Computed values

Q: What does PBEsol ΔSCF on r2SCAN+rVV10 geometries give for a surface O atom (bonded to Si, and to B of the adsorbate; accepting 2 H bonds from N; 0.1 Å below the adsorbate-free surface's top heavy atom) beside intact adsorbed BCl3 on β-Si3N4(0001) with 6.0 OH and 6.0 NH per nm² (coverage 0.67 per nm²) (remark: its lab check passed, but had no case like this; the surface is metastable, as it has a lower form; a bond of the surface opens)?
A: The O 1s BE (vs. E$_{vac}$ of the adsorbate-free surface, one-point calibration to experiment) is 537.34 eV.

Task: estimate the HISS result for interstitial O atom in the vicinity of the a-HfO$_2$/a-InGa$_3$Zn$_2$O$_8$ interface (3.1 Å from interface 1 in a-HfO$_2$, coordinated by 1 Hf and 2 O in the +2 charge state and by 4 Hf in the -2 charge state) (remark: one site in one model; the defect moves or rebonds away from this site; its depth differs with its charge; the same calculation in HSE06 missed its lab check).
Answer: effective correlation energy U for defect charge q = +1 0.29 eV

Q: What does HSE06 give for the ruthenium interstitial (Ru$_{i}$) in rhombohedral lanthanum aluminium oxide (each chemical potential set to the energy per atom of the pure element) (remark: a lower state may be missing; a hybrid suits this metal reservoir poorly; not checked against measurements)?
A: The formation energy in the 0 charge state with the Fermi level at the valence band maximum is 6.81 eV.

Q: What does HSE06 give for a chromium substitutional on carbon (Cr$_{C}$) in 4H-carborundum (4H structure, k-site C replaced by Cr, charge-neutral, spin state 2S = 2, relaxed to an off-site interstitial-plus-vacancy-type configuration) (remark: from a small supercell, whose images affect the defect strongly)?
A: The on-site IFC of Cr (softest axis) is 12.6 eV/Å², the intermediate principal value of the onsite force-constant tensor Φ$_{ii}$ of the chromium atom is 27.0 eV/Å² and the largest eigenvalue of the on-site force-constant matrix of Cr is 28.1 eV/Å².

Q: What does RPBE on r2SCAN geometries give for one impact of a neutral 50 eV Ar atom on amorphous SiO$_2$ grafted with 4.1 Si-CH$_3$ per nm² (incident along the normal, on a line that passes 0.98 Å from H 1.2 Å above the top and 1.54 Å from H 1.4 Å above the top, slab at 0 K, at the moment of the greatest force on the projectile) (remark: not checked against measurements; one trajectory, not a mean; a learned potential made the glass)?
A: The potential energy relative to the slab at rest and the projectile at infinity is 11.25 eV.

Q: What does r2SCAN give for cleavage fracture on a (100) plane decorated with Y_Cu substitutional defects in Cu (copper) (No. 225) (3.92 Y atoms/nm² (1 per 4 primitive surface cells), charge-neutral supercell, cleaved between atomic layers 1.79 Å apart)?
A: The rigid decohesion energy at an opening of 0.25 Å is 0.216 J/m2, the rigid decohesion energy at an opening of 0.45 Å is 0.552 J/m2, the rigid decohesion energy at an opening of 0.61 Å is 0.856 J/m2, the rigid decohesion energy at an opening of 0.65 Å is 0.934 J/m2, the rigid decohesion energy at an opening of 0.9 Å is 1.398 J/m2 and the rigid decohesion energy at an opening of 1.4 Å is 2.124 J/m2.

Q: What does harmonic transition-state theory on rev-vdW-DF2 give for the reaction (CH3)2NNH2* → N(CH3)2* + NH2* on Mo(110) precovered with 5.3 Br per nm² (1.12 nm² cell) (remark: this method missed its lab check on clean surfaces' barriers; the layer rearranges into a higher form than its reference, and a lower one may exist; any barrier to entering the layer is left out; may be too fast, as any rise to the separated fragments isn't counted)?
A: The log10 of the reactive uptake coefficient at 300 °C, excluding site blocking by the layer is -0.1.

Task: estimate the HSE06//r2SCAN+rVV10 result for OH-covered m-ZrO$_2$(001) with 7.5 nm⁻² bridge-bonded OH (1.07 nm² slab cell).
Answer: valence band edge of the top half of the slab, referenced to the vacuum level -7.84 eV and LUMO energy of the top half of the slab with respect to the vacuum level -2.32 eV

Task: estimate the PBEsol result for randomly placed Ru atoms on Ta sites in Ta2N (P-3m1) (3.0 per 100 lattice sites, or 5% of the Ta sites).
Answer: crystallographic density D$_x$ 15.5 g/cm³ and relative volume difference from the pristine crystal with the same number of sites (uncertain by 0.5 percentage points or more) -0.4 %

Task: estimate the r2SCAN-D4//ωB97X-D3(BJ) result for the product complex of the gas-phase abstraction MoO2(acac)2 + OH → MoO2(CH3C(O)CHC(CH2)O)(acac) + H2O (doublet; acac: acetylacetonate) (remark: not checked against measurements).
Answer: relative enthalpy at 298 K (vs. separated reactants) -144.2 kJ mol⁻¹

Q: What does r2SCAN give for monolayer SnGeSeTe in the SnS structure (Ge, Se above, Sn, Te below) (in a form that is relaxed from a start with the two planes slid opposite ways, and the metals close together between the chalcogens, on the polar form's lattice) (remark: not checked against measurements; the gap closes away from the polar form, so it's sensitive to the k-mesh)?
A: The relative energy (polar phase set to zero) is -116.45 meV per 4-atom cell.

Q: What does HSE06 ΔSCF on r2SCAN geometries give for a Zn atom (neighbours O at 1.98, 2.02 and 2.04 Å; H at 1.70 Å; nearest metal Zn at 2.92 Å; 1.7 Å from the defect) at an O vacancy holding one H (charge +1; as H on metal; the missing O was bonded to 2 In and 2 Zn; nearest metals In at 1.9 Å, Zn at 2.0 Å, Zn at 2.4 Å, In at 2.6 Å and Ga at 3.5 Å) in amorphous 5:1:3 indium-gallium-zinc oxide (remark: not checked against measurements; a learned potential made the glass; without the cell's charged background, about 0.2 eV higher per unit of positive charge)?
A: The XPS chemical shift ΔE$_b$ of the Zn 2p level relative to its mean in the defect-free film is 0.78 eV.

Q: What does r2SCAN ΔSCF on r2SCAN+rVV10 geometries give for a Br atom (bonded to Hf of the surface) of reacted HBr (split into Br (on Hf) and H (on O)) on pristine surface of amorphous HfO$_2$ (coverage 0.84 × 10¹⁴ cm⁻²) (remark: not checked against measurements; one small patch, and a learned potential made the glass; other products may be lower)?
A: The Br 3d5/2 BE shift (reference: Br attached to H in HBr vapor) is -3.49 eV, the initial-state contribution to the Br 3d5/2 core-level shift relative to Br bonded to H in gas-phase HBr is -1.24 eV and the final-state contribution to the Br 3d5/2 core-level shift relative to Br bonded to H in gas-phase HBr is -2.25 eV.

Q: What does DD-r2SCAN give for the NV center (N$_{C}$–V$_{C}$) in cubic diamond (carbon) (spin magnetic moments of 0 and 1 μB in charge states +1 and 0, respectively) (remark: may be a broken-symmetry spin state; such values missed their lab check)?
A: The relaxation energy in charge state +1, from the equilibrium geometry of charge state 0 is 0.11 eV, the Huang–Rhys factor in charge state +1, starting from the geometry of charge state 0 is 1.2, the effective harmonic phonon energy of the q = +1 potential energy curve in the +1/0 configuration coordinate diagram is 87 meV, the relaxation energy in charge state 0, from the equilibrium geometry of charge state +1 is 0.12 eV, the Huang–Rhys factor in charge state 0, starting from the geometry of charge state +1 is 1.3 and the effective harmonic phonon energy of the q = 0 potential energy curve in the +1/0 configuration coordinate diagram is 94 meV.

Q: What does r2SCAN give for a Zn atom (bonded to 4 O; 2.92 Å from the defect) at an O vacancy holding one H (charge -1; as H on metal; the missing O was bonded to 4 Zn; nearest metals Zn at 1.7 Å, Zn at 1.7 Å, Zn at 1.9 Å, Zn at 2.3 Å and Zn at 3.2 Å) in amorphous indium-zinc oxide (1:2 In:Zn) (remark: such values missed their lab check; a learned potential made the glass; it may ionize in a larger cell; metals trap two of the electrons, and in HSE06 such forms are almost never as stable as charge +1)?
A: The QCC C_Q for Zn-67 is 29.7 MHz and the asymmetry parameter of the nuclear quadrupole interaction is 0.54.

Q: What does r2SCAN+rVV10 give for a Si dangling bond (backed by two Si and one O) near the interface of HfO2 on Si(001) (0.6 Å into the Si from interface 2, the lower (001) face of Si against HfO2, total charge 0, reaction: among the atoms of Si-F + H2O, a step that breaks Si-F, Hf-O, O-Hf, Hf-O and O-H and forms Si-O, O-Hf, O-H, Hf-F and Hf-O) (remark: one path at one site in one model; an end point may not be fully relaxed; not checked against measurements)?
A: The E$_{IS}$ − [E(neutral passivated site) + E(H$_2$O, gas)] is -1.30 eV.